Simulation summary

When LuTaO4 (P-4m2) (at 15 GPa) is calculated with PET-OMAD-S+D3(BJ) (machine-learned potential) (remark: doubtful; without LO-TO splitting), the highest zone-center phonon frequency is 732 cm-1.

When Ti7ZrSi8 (Pmmm, No. 47) is calculated with PET-MAD-S 1.6 (machine-learned potential) (remark: without LO-TO splitting), the highest zone-center phonon frequency is 396 cm-1.